First-principles data

Formula & Symmetry & Case & Method & Remark & Result \\
\hline
SnMoTi(110) surface & I4/mmm & 6.7 Å film & r²SCAN+D3(BJ) & doubtful: it includes the strain energy of another functional's geometry & surface energy 1.99 J/m² \\
Pd5AuIn3 & P63/mcm & Cu substituting for Pd (14-fold site), 1 in 20 & DFT-r2SCAN & - & substitution energy 0.81 eV \\
Ga$_4$InAs$_5$ & Cm & neutral As vacancy (site 3 of 5), 30-atom cell, from the pure elements & DFT-r2SCAN & doubtful & formation energy 3.51 eV \\
BiGaO3 & R-3 & (11-20) surface, 7.8 Å film & r²SCAN+D3(BJ)-ATM & - & electron affinity 3.14 eV \\